Computed values

crystal; system; method; remark; thermodynamic energy threshold E_thr at 0 K [eV]
gas-phase dissociative electron attachment e⁻ + iBu → iPr⁻ + CH2; parent molecule: isobutyl radical; PBE0-D3(BJ)//ωB97X-D3(BJ); not checked against measurements; 4.42
the gas-phase dissociative ionization e⁻ + InH(OH2) → In(OH2)⁺ + H + 2 e⁻; -; ωB97M-V//ωB97X-D3(BJ); not checked against measurements; 7.65
production of PF3⁻ plus RuH(PF3)2 by dissociative attachment of a free electron to vapor-phase RuH(PF3)3; -; r2SCAN-D4//ωB97X-D3(BJ); not checked against measurements; 1.96
the gas-phase dissociative ionization e⁻ + HfCl2Br → HfCl2⁺ + Br + 2 e⁻; -; PBE0-D3(BJ)//ωB97X-D3(BJ); not checked against measurements; 11.97
the gas-phase ion-pair formation e⁻ + CF3CH2OCF2CHF2 → CHF2CF2OCH2⁺ + CF3⁻ + e⁻; parent molecule: 1,1,2,2-tetrafluoroethyl 2,2,2-trifluoroethyl ether; ωB97M-V//ωB97X-D3(BJ); not checked against measurements; 10.06
gas-phase dissociative ionization e⁻ + BH2(iPr) → BH2⁺ + iPr + 2 e⁻; -; B2GP-PLYP-D3(BJ)//ωB97X-D3(BJ); not checked against measurements; 12.27
the gas-phase dissociative ionization e⁻ + GaCl2(OPh) → GaCl2 + OPh⁺ + 2 e⁻; -; ωB97M-V//ωB97X-D3(BJ); not checked against measurements; 11.43
dissociative ionization of gas-phase MoO2FCl by electron impact to give MoO2Cl⁺ + F + 2e⁻; -; PBE0-D3(BJ)//ωB97X-D3(BJ); not checked against measurements; 14.82
gas-phase negative ion formation via e⁻ + NiFCl → NiF + Cl⁻; -; r2SCAN-D4//ωB97X-D3(BJ); "not checked against measurements; an electronic state is unsure"; 0.95
gas-phase dissociative electron attachment e⁻ + BMe2(NH2) → BMe2 + NH2⁻; -; ωB97M-V//ωB97X-D3(BJ); not checked against measurements; 5.21
the gas-phase dissociative ionization e⁻ + BClBr2 → BClBr⁺ + Br + 2 e⁻; -; PBE0-D3(BJ)//ωB97X-D3(BJ); not checked against measurements; 11.53
gas-phase EI fragmentation pathway NbO2(OH) + e⁻ → [NbO2]⁺ + OH + 2e⁻; -; B2GP-PLYP-D3(BJ)//ωB97X-D3(BJ); not checked against measurements; 12.61
the gas-phase dissociative electron attachment e⁻ + HCOCl → ClCO + H⁻; -; PBE0-D3(BJ)//ωB97X-D3(BJ); not checked against measurements; 3.19
reaction CrO2(OH)2(g) + e⁻ → CrO2(OH)⁻(g) + OH(g); -; CCSD(T)//ωB97X-D3(BJ); "not checked against measurements; some of this molecule's thresholds have a large triples correction"; 1.30
gas-phase ion-pair formation e⁻ + EtCp → C5H4⁻ (SMILES [C]1C=CC=C1) + C2H5⁺ + e⁻; parent molecule: ethylcyclopentadienyl radical; CCSD(T)//ωB97X-D3(BJ); not checked against measurements; 10.76
the gas-phase dissociative ionization e⁻ + AlMe(SiMe3) → Al(SiMe3) + CH3⁺ + 2 e⁻; -; B2GP-PLYP-D3(BJ)//ωB97X-D3(BJ); not checked against measurements; 11.96